## clean silicon(001)-2×1 with its top two layers of germanium, neutral Pb atom on Si's site, in-plane supercell area 2.36 nm²
rev-vdW-DF2//r2SCAN+rVV10 results
remark: r2SCAN+rVV10 missed its lab check; includes a rearrangement of the surface
segregation energy from the ninth to the third atomic layer (under a dimer row), negative if favourable: -0.56 eV